Compound & Symmetry & Case & Functional & Remark & Result \\
\hline
isolated Bi adatom on Ta(110) & - & - & r2SCAN+rVV10 & - & shortest adatom–Ta bond length at the global-minimum site 2.87 angstrom; adatom height at the lowest-energy site, relative to the outermost atom of the clean surface 2.28 angstrom; atoms-in-molecules (AIM) charge at the lowest-energy site -0.52 e; adatom local spin magnetic moment, magnitude, by Hirshfeld analysis at the energetically most favourable site 0.00 Bohr magnetons \\
otherwise clean InP(111)A 2×2 surface & - & reaction AsH3(g) + Cl* → AsH2* + HCl(g) (exchange with a surface group; the molecule's H atom bonds to the surface group's Cl atom, and the rest of the molecule stays on the surface) at a surface In atom, adjacent P-H group, surface supercell of 1.80 nm² & rev-vdW-DF2//r2SCAN+rVV10 & not checked against measurements & adsorption energy before reaction (negative if bound) -0.45 eV; E(separated products) − E(separated reactants) 0.87 eV; reaction energy excluding product desorption (separated reactants to adsorbed products) 0.47 eV; E$_{des}$ (product) 0.40 eV \\
amorphous Si3N4 with 4.3 NH2 and 4.3 NH per nm² & - & etch step (*N)2(*NH)Si(OH) + H2O(g) + H2O(g) → (*N)2Si(OH)2···*NH2 + H2O(g) (H2O adding across the Si-N back bond (to *NH), with a second H2O as the proton's relay), at the Si that starts bonded to O at 1.64, N at 1.71, N at 1.79 and N at 1.86 Å, 1.16 nm² cell & r2SCAN+rVV10 & one patch of a glass that a learned potential made; one site of one small amorphous model; the surface is metastable, as it has a lower form & slab valence band maximum (VBM) including surface states, relative to vacuum, before reaction -4.70 eV; vacuum-referenced lowest unoccupied eigenvalue of the slab prior to the step -0.88 eV \\
α-aluminum oxide & R$\bar{3}$c & lanthanum-on-aluminum substitution complexed with a lanthanum-on-aluminum substitution, charge -1, spin 1/2, about C1 symmetry, nucleus: Al with 6 O at 1.80 to 2.06 Å, 3.39 Å from the atom with the most spin & DD-PBE0 on HSE06 geometries & the isotropic part lacks core polarization & ²⁷Al Fermi contact coupling A$_{iso}$ 33.0 MHz; ²⁷Al anisotropic hyperfine constant b (A∥ = a + 2b) 1.32 MHz \\